Simulation summary

| formula | case | theory | remark | result |
|---|---|---|---|---|
| clean α-Al$_2$O$_3$(0001) surface | surface Al atom (bonded to 5 O; 1.5 Å below the adsorbate-free surface's top heavy atom) beside the adsorbed product of the step BCl3 → BCl2* + Cl*, coverage 0.73 per nm² | r²SCAN ΔSCF on r²SCAN+rVV10 geometries | its lab check passed, but had no case like this; the product may have lower forms | Al 2p3/2 BE shift from the substrate signal 0.12 eV; Al 2p3/2 initial-state shift vs. the substrate line -0.01 eV; final-state (screening) contribution to the Al 2p3/2 binding energy shift from the substrate line 0.13 eV |
| bare, unpassivated (10-10) AlN | surface Al atom (bonded to 3 N, and to Xe of the adsorbate; 0.1 Å below the adsorbate-free surface's top heavy atom) beside reacted XeF2 (split into Xe (on Al) and 2 × F (on Al)), coverage 1.08 per nm² | r²SCAN ΔSCF on r²SCAN+rVV10 geometries | its lab check passed, but had no case like this; other products may be lower | Al 2p3/2 BE shift from the substrate signal 0.67 eV; Al 2p3/2 initial-state shift vs. the substrate line 0.56 eV; final-state (screening) contribution to the Al 2p3/2 binding energy shift from the substrate line 0.11 eV |
| bare, unpassivated (110) NiAl | surface Al atom (bonded to 6 Ni and 2 Al, and to N of the adsorbate; 0.2 Å above the adsorbate-free surface's top heavy atom) beside intact adsorbed EtNH2, coverage 1.08 per nm² | PBEsol ΔSCF on r²SCAN+rVV10 geometries | its lab check passed, but had no case like this | Al 2p3/2 BE shift from the substrate signal 0.31 eV |